Computed values

P63/mmc Ta3AlC2(0001) on Pnma BeAl2O4(100) by r2SCAN+rVV10 (remark: this method failed a lab check: work of separation) → ideal work of separation (W_sep) 2.30 J m⁻²
Fm-3m HfN(100) on I41/a CaWO4(001) by r2SCAN+rVV10 (remark: this method failed a lab check: work of separation) → ideal work of separation (W_sep) 1.66 J m⁻²
LaGaO3(110) grown on Si2N2O(100) by r2SCAN+rVV10 → shortest film–substrate distance 1.63 Å
monoclinic MoO2(010) grown on LaRh2(111) by r2SCAN+rVV10 → ideal work of separation (W_sep) 2.49 J m⁻², shortest film–substrate distance 2.12 Å, contact potential difference (CPD) 3.16 eV